{"formula": "CsIn(SeO3)2", "sg": "R-3m", "xc": "r²SCAN", "hole self-trapping energy [eV]": 1.05, "depth of the in-gap state of the self-trapped hole [eV]": 2.41}